{"compound": "monoclinic ordered Mg0.2Zn0.8O", "space_group": "C2/m, #12", "system": "+0.75% uniaxial strain parallel to [001]", "method": "r2SCAN", "remark": "doubtful", "harmonic mean of the directional hole effective masses [m₀]": 0.895}
{"compound": "rhombohedral ordered AlP0.5As0.5", "space_group": "R3m, #160", "method": "PBE", "harmonic mean of the directional hole effective masses [m₀]": 0.279, "polycrystalline shear modulus in the Voigt-Reuss-Hill approximation [GPa]": 43.31, "Hill-averaged Young's modulus [GPa]": 108.9, "stiffness matrix element C11 [GPa]": 140.3, "stiffness matrix element C12 [GPa]": 46.05}
{"compound": "tetragonal ordered Sn0.2Si0.8C", "space_group": "I-4m2, #119", "method": "LDA", "harmonic mean of the directional hole effective masses [m₀]": 0.525}
{"compound": "In2Al3Sb5", "space_group": "R3m", "method": "PBE", "harmonic mean of the directional hole effective masses [m₀]": 0.079}
{"compound": "tetragonal lanthanum scandium aluminum oxide (La2ScAlO6)", "space_group": "P4/mmm, #123", "method": "PBE", "harmonic mean of the directional hole effective masses [m₀]": 0.755}
{"compound": "tetragonal MgAg2SiS4", "space_group": "I-4, #82", "method": "MS2", "harmonic mean of the directional hole effective masses [m₀]": 1.188}
{"compound": "trigonal InGa3Se2S2", "space_group": "P3m1, #156", "system": "+1.2% (10-10) biaxial strain", "method": "PBE+D3(BJ)", "harmonic mean of the directional hole effective masses [m₀]": 0.271, "strain energy Es [meV per atom]": 1.158, "⟨σ∥⟩ (tension positive) [GPa]": 0.760}
{"compound": "monoclinic Sn3Ge2SiN8", "space_group": "Pm, #6", "system": "+1.5% uniaxial strain parallel to [100]", "method": "revTPSS", "remark": "doubtful", "harmonic mean of the directional hole effective masses [m₀]": 1.633}